Task: estimate the HSE06+D3(BJ) result for tantalum disulphide (TaS2) (R-3m) (uniaxial [1-100] strain of -2.4%, laterally clamped).
Answer: D(E) averaged from about 0.2 eV below to about 0.2 eV above EF 0.370 states/eV per atom, mean carrier speed at the Fermi energy 6.943 10⁵ m/s, strain-induced change in total energy 7.195 meV atom⁻¹ and tension-positive uniaxial stress -5.260 GPa